Pd3Cu2In in Cmmm | SevenNet-l3i5 (machine-learned potential) (remark: doubtful: it relaxed to a cell whose proportions differ from the given one's by over 8%) | Hill-averaged shear modulus GH: 23.87 GPa | polycrystalline Young's modulus (Hill): 67.54 GPa | νH: 0.415 | aggregate compressional wave velocity VP: 3.982 km s⁻¹ | polycrystalline transverse sound velocity: 1.520 km s⁻¹ | Debye characteristic temperature from elastic data: 208.0 K
TaNb2MoAs8 in Pm | PET-OMat-S (machine-learned potential) | Hill-averaged shear modulus GH: 78.50 GPa | polycrystalline Young's modulus (Hill): 192.1 GPa | ω_max(Γ) of the simulation cell: 266.2 cm-1 | TaNbAs4–NbMoAs4 mixing energy (P2/m endmembers as reference): 3.129 meV/atom | νH: 0.224 | aggregate compressional wave velocity VP: 5.222 km s⁻¹
LaZrSbO6 in P312 | DFT (PBEsol) | Hill-averaged shear modulus GH: 53.16 GPa | polycrystalline Young's modulus (Hill): 140.8 GPa | elastic stiffness c11: 246.3 GPa | elastic stiffness c12: 126.7 GPa | elastic stiffness c13: 94.03 GPa
Y2AlCo2Ir in C2/m | MACE-MPA-0 (machine-learned potential) | Hill-averaged shear modulus GH: 42.43 GPa | polycrystalline Young's modulus (Hill): 113.8 GPa | ω_max(Γ) of the simulation cell: 311.5 cm-1 | Y2AlCo3–Y2AlIr3 mixing energy (R-3m endmembers as reference): -39.37 meV/atom | νH: 0.341 | aggregate compressional wave velocity VP: 4.565 km s⁻¹
Sr3CaAu2P2 in Cm | DFT (r2SCAN) | Hill-averaged shear modulus GH: 16.56 GPa | polycrystalline Young's modulus (Hill): 42.76 GPa | Sr2AuP–Ca2AuP mixing energy (R3m endmembers as reference): 6.307 meV/atom | νH: 0.291 | aggregate compressional wave velocity VP: 3.304 km s⁻¹ | polycrystalline transverse sound velocity: 1.793 km s⁻¹
Ba2SrMg3O6 in C2 | hybrid DFT (HSE06) | Hill-averaged shear modulus GH: 43.22 GPa | polycrystalline Young's modulus (Hill): 111.4 GPa | BaMgO2–SrMgO2 mixing energy (P3121 endmembers as reference): 3.880 meV/atom | νH: 0.288 | aggregate compressional wave velocity VP: 5.683 km s⁻¹ | polycrystalline transverse sound velocity: 3.099 km s⁻¹
CdHg3S2Se2 in Amm2 | DFT (r2SCAN) | Hill-averaged shear modulus GH: 13.74 GPa | polycrystalline Young's modulus (Hill): 37.99 GPa | νH: 0.382 | aggregate compressional wave velocity VP: 3.205 km s⁻¹ | polycrystalline transverse sound velocity: 1.400 km s⁻¹ | Debye characteristic temperature from elastic data: 155.5 K
MgZnGa in P-6m2 | PET-OMat-S (machine-learned potential) | Hill-averaged shear modulus GH: 17.10 GPa | polycrystalline Young's modulus (Hill): 46.69 GPa | elastic stiffness c11: 87.82 GPa | elastic stiffness c12: 49.78 GPa | elastic stiffness c13: 41.45 GPa | elastic stiffness c33: 80.68 GPa
CoNiAs in Pnma | MACE-MPA-0 (machine-learned potential) | Hill-averaged shear modulus GH: 34.80 GPa | polycrystalline Young's modulus (Hill): 98.11 GPa | νH: 0.410 | aggregate compressional wave velocity VP: 5.133 km s⁻¹ | polycrystalline transverse sound velocity: 2.007 km s⁻¹ | Debye characteristic temperature from elastic data: 293.1 K
W8Ru in I4/mmm | PET-MAD-S 1.6 (machine-learned potential) | Hill-averaged shear modulus GH: 128.1 GPa | polycrystalline Young's modulus (Hill): 327.7 GPa | elastic stiffness c11: 424.6 GPa | elastic stiffness c12: 161.5 GPa | elastic stiffness c13: 157.9 GPa | elastic stiffness c33: 426.2 GPa
ScRu4Sn3 in I4/mmm | PET-OMat-S (machine-learned potential) | Hill-averaged shear modulus GH: 85.78 GPa | polycrystalline Young's modulus (Hill): 220.8 GPa | elastic stiffness c11: 288.7 GPa | elastic stiffness c12: 126.0 GPa | elastic stiffness c13: 103.7 GPa | elastic stiffness c33: 308.1 GPa
Al3BNP3 in Cm | DFT (PBEsol) | Hill-averaged shear modulus GH: 59.45 GPa | polycrystalline Young's modulus (Hill): 150.2 GPa | νH: 0.264 | aggregate compressional wave velocity VP: 8.339 km s⁻¹ | polycrystalline transverse sound velocity: 4.725 km s⁻¹ | Debye characteristic temperature from elastic data: 627.5 K
Sc3UCo6Ge2 in P3m1 | SevenNet-0 (machine-learned potential) | Hill-averaged shear modulus GH: 30.64 GPa | polycrystalline Young's modulus (Hill): 85.26 GPa | ω_max(Γ) of the simulation cell: 302.7 cm-1 | U2Co3Ge–Sc2Co3Ge mixing energy (P63/mmc endmembers as reference): 11.83 meV/atom | νH: 0.391 | aggregate compressional wave velocity VP: 4.530 km s⁻¹
Na3HClF in C2/m | SevenNet-l3i5 (machine-learned potential) | Hill-averaged shear modulus GH: 14.71 GPa | polycrystalline Young's modulus (Hill): 36.66 GPa | ω_max(Γ) of the simulation cell: 878.3 cm-1 | νH: 0.246 | aggregate compressional wave velocity VP: 4.651 km s⁻¹ | polycrystalline transverse sound velocity: 2.698 km s⁻¹
TaW3 in Immm | MACE-MPA-0 (machine-learned potential) | Hill-averaged shear modulus GH: 132.2 GPa | polycrystalline Young's modulus (Hill): 351.7 GPa | νH: 0.330 | aggregate compressional wave velocity VP: 5.321 km s⁻¹ | polycrystalline transverse sound velocity: 2.679 km s⁻¹ | Debye characteristic temperature from elastic data: 351.2 K
Sc4FeCo3 in I4/mmm | PET-OMat-S (machine-learned potential) | Hill-averaged shear modulus GH: 51.57 GPa | polycrystalline Young's modulus (Hill): 134.1 GPa | elastic stiffness c11: 177.5 GPa | elastic stiffness c12: 86.20 GPa | elastic stiffness c13: 70.05 GPa | elastic stiffness c33: 196.2 GPa
ScTiSnN in P6_3mc | MACE-MPA-0 (machine-learned potential) | Hill-averaged shear modulus GH: 72.87 GPa | polycrystalline Young's modulus (Hill): 178.3 GPa | elastic stiffness c11: 204.4 GPa | elastic stiffness c12: 67.20 GPa | elastic stiffness c13: 52.65 GPa | elastic stiffness c33: 214.3 GPa
Ta3VPd4 in I4mm | PET-OMat-S (machine-learned potential) | Hill-averaged shear modulus GH: 48.38 GPa | polycrystalline Young's modulus (Hill): 133.7 GPa | ω_max(Γ) of the simulation cell: 215.3 cm-1 | TaPd–VPd mixing energy (P4/nmm endmembers as reference): 12.36 meV/atom | νH: 0.382 | aggregate compressional wave velocity VP: 4.399 km s⁻¹
Ta2NbRu2Cu in P4mm | PET-OMat-S (machine-learned potential) (remark: doubtful: it relaxed to a cell whose proportions differ from the given one's by over 8%) | Hill-averaged shear modulus GH: 55.33 GPa | polycrystalline Young's modulus (Hill): 152.9 GPa | elastic stiffness c11: 268.5 GPa | elastic stiffness c12: 193.9 GPa | elastic stiffness c13: 196.0 GPa | elastic stiffness c33: 232.2 GPa
NaAg3ZrSe2S2 in Cmm2 | hybrid DFT (HSE06) | Hill-averaged shear modulus GH: 12.65 GPa | polycrystalline Young's modulus (Hill): 33.24 GPa | NaAg3ZrSe4–NaAg3ZrS4 mixing energy (P-43m endmembers as reference): -1.112 meV/atom | νH: 0.314 | aggregate compressional wave velocity VP: 3.218 km s⁻¹ | polycrystalline transverse sound velocity: 1.677 km s⁻¹
MgPtO3 in R3c | MACE-MPA-0 (machine-learned potential) | Hill-averaged shear modulus GH: 72.59 GPa | polycrystalline Young's modulus (Hill): 191.4 GPa | elastic stiffness c11: 270.8 GPa | elastic stiffness c12: 133.3 GPa | elastic stiffness c13: 135.1 GPa | elastic stiffness c33: 234.7 GPa
HgZn2SSe2 in Imm2 | PET-OMat-S (machine-learned potential) | Hill-averaged shear modulus GH: 23.21 GPa | polycrystalline Young's modulus (Hill): 60.91 GPa | νH: 0.312 | aggregate compressional wave velocity VP: 3.809 km s⁻¹ | polycrystalline transverse sound velocity: 1.990 km s⁻¹ | Debye characteristic temperature from elastic data: 227.9 K
AuAgBiSe3 in P2_1/m | PET-OMAD-S (machine-learned potential) | Hill-averaged shear modulus GH: 13.56 GPa | polycrystalline Young's modulus (Hill): 36.43 GPa | νH: 0.343 | aggregate compressional wave velocity VP: 2.531 km s⁻¹ | polycrystalline transverse sound velocity: 1.236 km s⁻¹ | Debye characteristic temperature from elastic data: 144.5 K
CaY2O4 in Fd-3m | DFT (PBEsol) | Hill-averaged shear modulus GH: 48.68 GPa | polycrystalline Young's modulus (Hill): 128.8 GPa | elastic stiffness c11: 166.2 GPa | elastic stiffness c12: 98.10 GPa | elastic stiffness c44: 61.87 GPa | νH: 0.322